Simulation summary

Formula & Case & Method & Remark & Result \\
\hline
gaseous GeMe2Br2 & name: dibromodimethylgermane & ωB97X-D3(BJ) & - & Ge–C interatomic distance (central atom to ligand) 1.932 Å; Ge–Br interatomic distance (central atom to ligand) 2.300 Å; bond angle ∠(Br–Ge–Br) 107 deg; Br–Ge–C valence angle 108 deg; bond angle ∠(C–Ge–C) 117 deg \\
the aqueous cleavage of the Si-N bond of Si(NHSiH3)2(OH)-NHSiH3 (a cluster model of silicon nitride) by HF with H3PO4 & 3 further explicit waters, etchant at 1 mol/L, its parts already together, associative path & LC-ωPBE-D3(BJ)/SMD//B3LYP-D4 & this method missed its lab check & free energy of the product complex with respect to the isolated reactants at 25 °C -34.2 kJ mol⁻¹ \\
O segregated at the Σ7 (21-30)[0001] symmetric tilt grain boundary in hcp Ru & solute replacing Ru at the GB plane, 0.61 nm² of boundary per solute atom & DFT (r2SCAN) & this method missed its lab check; the solute relaxes over 1 Å off that site & E_seg relative to an interstitial site in bulk Ru (negative if bound) -1.64 eV \\
oxygen vacancy in amorphous Ga–Zn–O (Ga:Zn = 2:1) & 168-atom cell, configuration 8, Fermi energy at the conduction band edge, ½O2 reference & hybrid DFT (HSE06) & a learned potential made the glass; not checked against measurements & formation energy at the most stable site in charge state 0 2.57 eV \\
polar Pca2_1 Hf0.5Zr0.5O2(111) slab between the (0001) faces of two ruthenium electrodes shorted together & 6 cation planes thick, ordered alloy, hcp Ru strained to fit the film, abrupt single-domain model, polarization counted from cubic fluorite, with 1/2 O removed and 1/2 N added for each outermost cation at its top interface, polarized away from the top interface & RPBE on r2SCAN+rVV10 geometries & not checked against measurements; includes any change in the interface's reconstruction & energy change from the stoichiometric interface (relative to O2 and N2 at 0 K, uncorrected) 2.34 eV per O replaced \\
amorphous InGaZnO4 of low density (5.53 g/cm³) & O atom (bonded to 1 In and 2 Ga; 2.62 Å from the defect) at an O vacancy (charge 0; the missing O was bonded to 1 In, 2 Ga and 1 Zn; nearest metals Zn at 1.5 Å, Ga at 1.7 Å, Ga at 2.3 Å, In at 2.4 Å and Ga at 3.7 Å) & HSE06 on r2SCAN geometries & such values missed their lab check; a learned potential made the glass & C_Q(¹⁷O) 6.32 MHz \\
splitting of chemisorbed CH3OH into adsorbed CH2OH and a hydrogen adatom on Si-terminated Mo3Si(110) & - & harmonic transition-state theory on optB88-vdW//rev-vdW-DF2 & the same calculation in rev-vdW-DF2 missed its lab check on barriers; the barrier may be too low, as DFT didn't follow the whole path & log10 k_f(200 °C) in s⁻¹ -0.6; log10 k_f(300 °C) in s⁻¹ 1.7; log10 k_f(400 °C) in s⁻¹ 3.4; log10 k_b (s⁻¹ per site, unit coverages) at 300 °C 5.5; log10 of the reactive sticking probability at 300 °C -8.4 \\
surface reaction CHCCCHCHC_ads → CHCHCCCH_ads + C_ads at the Ni/Si-terminated (111) surface of NiSi & - & optB88-vdW//rev-vdW-DF2 & not checked against measurements; the surface itself rearranges & reaction energy at infinite separation of the adsorbed species 0.02 eV \\